First-principles data

α-cristobalite SiO2(101) with 4.9 single silanols per nm², band of the Si-O stretch of O bonded to Hf and Si (mixed with the symmetric Hf-O stretch of O bonded to Hf and Si; the higher in wavenumber of 2 such; one mode per cell) at the reacting site after the step Hf-O-H* + SiH3(NiPr2) → Hf-O-SiH3* + HNiPr2 (earlier: HfCl4 binds at O-H and loses Cl as HCl, then H2O replaces the grafted group's Cl with OH, releasing HCl (three times)), 1.6 nm² cell; DFT-PBEsol (remark: the product may have lower forms); average length of the bonds undergoing the stretching vibration 1.634 Å